Q: What does r2SCAN+rVV10 give for an F atom (bonded to C; one of 3 alike) of intact adsorbed CF3COOH on SiO2 (amorphous, dried, strained and exposed Si, free OH: 1.4/nm²) (adsorbate coverage of 0.69 per nm²) (remark: one small patch, and a learned potential made the glass; the surface is metastable, as it has a lower form; at best metastable, as a reacted form is lower)?
A: The interatomic distance between bonded F and C atoms is 1.33 Å and the height above the topmost non-hydrogen atom of the adsorbate-free surface is 2.7 Å.

Q: What does r2SCAN+rVV10 give for an F atom (bonded to C, and to Al of the surface) of intact adsorbed CH2F2 on amorphous Al2O3 with 7.2 OH per nm² (coverage 0.90 per nm²) (remark: one small patch, and a learned potential made the glass; the surface is metastable, as it has a lower form)?
A: The interatomic distance between bonded F and C atoms is 1.41 Å, the r(F_ads–Al_surf) is 2.16 Å and the height above the topmost non-hydrogen atom of the adsorbate-free surface is 0.0 Å.